{"formula": "KB₂SbO₆", "sg": "R3̄, rhombohedral", "case": "point defect Oᵢ⁰, relative to the pure elements, supercell of 40 atoms", "xc": "HSE06 hybrid DFT", "remark": "doubtful: it includes the strain energy of another functional's geometry", "E_form [eV]": 2.02}
{"formula": "Sn₄ZrS₂Se₈", "sg": "P3m1, trigonal", "case": "point defect V_Se⁰ (site 5 of 8), relative to the pure elements, supercell of 45 atoms", "xc": "r2SCAN meta-GGA", "remark": "doubtful: it includes the strain energy of another functional's geometry", "E_form [eV]": 1.35}
{"formula": "GaIr₃La₂", "sg": "R3̄m, rhombohedral", "case": "point defect V_Ga⁰, relative to the pure elements, supercell of 24 atoms", "xc": "r2SCAN+rVV10", "E_form [eV]": 2.79}
{"formula": "Cu₄La₄O₄SSe₃", "sg": "P4mm, tetragonal", "case": "point defect V_O⁰, relative to the pure elements, supercell of 32 atoms", "xc": "DFT-LDA", "remark": "doubtful: it includes the strain energy of another functional's geometry", "E_form [eV]": 6.61}
{"formula": "TiNb2WAl12", "sg": "Cmm2", "case": "neutral Nb vacancy (site 2 of 2), 48-atom cell, from the pure elements", "xc": "HSE06 hybrid DFT", "remark": "doubtful: it includes the strain energy of another functional's geometry", "E_form [eV]": 2.86}
{"formula": "Al₃AuLa₃Si₂", "sg": "P31m, trigonal", "case": "point defect La_Al⁰, relative to the pure elements, supercell of 27 atoms", "xc": "HSE06 hybrid DFT", "remark": "doubtful: it includes the strain energy of another functional's geometry", "E_form [eV]": 1.16}
{"formula": "Pd₇MgSb₂As₂", "sg": "C2/m, monoclinic", "case": "point defect V_Pd⁰ (12-fold site), relative to the pure elements, supercell of 48 atoms", "xc": "r2SCAN+SOC", "remark": "doubtful: it includes the strain energy of another functional's geometry", "E_form [eV]": 1.55}
{"formula": "Au₄SrAs₂", "sg": "P4₂/mnm, tetragonal", "case": "point defect Au_As⁰, relative to the pure elements, supercell of 28 atoms", "xc": "PET-OMat-S (machine-learned potential)", "E_form [eV]": -0.06}
{"formula": "IrZr₃N", "sg": "Cmcm, orthorhombic", "case": "point defect Zr_Ir⁰, relative to the pure elements, supercell of 30 atoms", "xc": "BLYP", "remark": "doubtful: it includes the strain energy of another functional's geometry", "E_form [eV]": 3.50}
{"formula": "BaFeS2O8", "sg": "P-3", "case": "neutral Cu interstitial, 36-atom cell, from the pure elements", "xc": "HSE06 hybrid DFT", "remark": "doubtful: it includes the strain energy of another functional's geometry", "E_form [eV]": 3.92}
{"formula": "La₅Si₂Te", "sg": "Fmmm, orthorhombic", "case": "point defect Te_Si⁰ (site 1 of 2), relative to the pure elements, supercell of 32 atoms", "xc": "PET-MAD-S 1.6 (machine-learned potential)", "remark": "doubtful: this method may have relaxed the cell to another structure than the given one", "E_form [eV]": -1.42}
{"formula": "Au₄MgSr₂Ge₃", "sg": "P4̄m2, tetragonal", "case": "point defect Oᵢ⁰, relative to the pure elements, supercell of 30 atoms", "xc": "r2SCAN+rVV10", "E_form [eV]": -3.02}
{"formula": "Nb₁₀Si₆C", "sg": "P3̄1m, trigonal", "case": "point defect V_Si⁰, relative to the pure elements, supercell of 34 atoms", "xc": "DFT (PBEsol)", "E_form [eV]": 3.71}
{"formula": "CuScY", "sg": "I4mm, tetragonal", "case": "point defect V_Sc⁰, relative to the pure elements, supercell of 27 atoms", "xc": "N12", "remark": "doubtful: it includes the strain energy of another functional's geometry", "E_form [eV]": 1.72}
{"formula": "Zn₂Au₄LaMg", "sg": "R3̄m, rhombohedral", "case": "point defect V_La⁰, relative to the pure elements, supercell of 32 atoms", "xc": "DFT (PBEsol)", "E_form [eV]": 4.31}
{"formula": "Ni₅Rh₂Ir", "sg": "I4/mmm, tetragonal", "case": "point defect Rh_Ir⁰, relative to the pure elements, supercell of 32 atoms", "xc": "r2SCAN meta-GGA", "E_form [eV]": 0.00}
{"formula": "RhCaN", "sg": "P4₂/mmc, tetragonal", "case": "point defect Cᵢ⁰, relative to the pure elements, supercell of 24 atoms", "xc": "DFT-LDA", "remark": "doubtful: it includes the strain energy of another functional's geometry", "E_form [eV]": 1.50}
{"formula": "GaZn₂V", "sg": "P4/mmm, tetragonal", "case": "point defect v_Ga⁰, relative to the pure elements, supercell of 32 atoms", "xc": "DFT (PBEsol)", "E_form [eV]": 1.99}
{"formula": "Ga2B3P5", "sg": "Imm2", "case": "neutral P vacancy (next to 3 B), 30-atom cell, from the pure elements", "xc": "r2SCAN+D3(BJ)", "E_form [eV]": 3.33}
{"formula": "ordered W₀.₅Mo₁.₅C", "sg": "P2, monoclinic", "case": "point defect Oᵢ⁰, relative to the pure elements, supercell of 24 atoms", "xc": "mBEEF", "remark": "doubtful: it includes the strain energy of another functional's geometry", "E_form [eV]": 0.07}
{"formula": "PdFe₁₅", "sg": "Pm3̄m, cubic", "case": "point defect V_Fe⁰ (site 1 of 4), 32-atom supercell, Fe-rich conditions", "xc": "DFT (PBEsol)", "E_form [eV]": 1.93}
{"formula": "RbTe", "sg": "Pbam", "case": "neutral Te interstitial, 32-atom cell, Te-rich", "xc": "MS0", "remark": "doubtful: it includes the strain energy of another functional's geometry", "E_form [eV]": 1.34}
{"formula": "Mg2BrI3", "sg": "Pm", "case": "neutral I vacancy (site 3 of 3), 24-atom cell, from the pure elements", "xc": "DFT-LDA", "remark": "doubtful: it includes the strain energy of another functional's geometry", "E_form [eV]": 3.88}
{"formula": "GaRh₂V", "sg": "I4/mmm, tetragonal", "case": "point defect v_V⁰, relative to the pure elements, supercell of 32 atoms", "xc": "vdW-DF2", "remark": "doubtful: it includes the strain energy of another functional's geometry", "E_form [eV]": 0.23}
{"formula": "Rh₅W₃", "sg": "Amm2, orthorhombic", "case": "point defect Rh_W⁰ (site 3 of 3), 32-atom supercell, Rh-rich conditions", "xc": "DFT (PBEsol)", "E_form [eV]": -0.51}
{"formula": "MoZr₂Mg", "sg": "P4/mmm, tetragonal", "case": "point defect Hᵢ⁰, relative to the pure elements, supercell of 32 atoms", "xc": "DFT (PBEsol)", "E_form [eV]": -0.55}
{"formula": "HfIrIn", "sg": "P-62m", "case": "neutral Ir-on-In antisite, 27-atom cell, from the pure elements", "xc": "r2SCAN+SOC", "remark": "doubtful: it includes the strain energy of another functional's geometry", "E_form [eV]": 0.85}
{"formula": "CsLaSTe", "sg": "R3m", "case": "neutral Te vacancy, 28-atom cell, from the pure elements", "xc": "r2SCAN meta-GGA", "E_form [eV]": 4.25}
{"formula": "Rh₄HfLa₂Ge₃", "sg": "P4̄m2, tetragonal", "case": "point defect V_Rh⁰ (site 2 of 3), relative to the pure elements, supercell of 30 atoms", "xc": "r2SCAN meta-GGA", "E_form [eV]": 2.20}
{"formula": "Li₆NCl₃", "sg": "P3̄m1, trigonal", "case": "point defect V_Li⁰ (next to 3 Li and 3 N), relative to the pure elements, supercell of 40 atoms", "xc": "WC", "E_form [eV]": 1.35}
{"formula": "GaSc₂YN₄", "sg": "Pm, monoclinic", "case": "point defect Y_Ga⁰, relative to the pure elements, supercell of 32 atoms", "xc": "MACE-MPA-0 (machine-learned potential)", "E_form [eV]": -2.51}
{"formula": "ZrSHBr", "case": "neutral S-on-Br antisite in a sheet, 48-atom cell, from the pure elements", "xc": "r2SCAN+rVV10", "E_form [eV]": 1.31}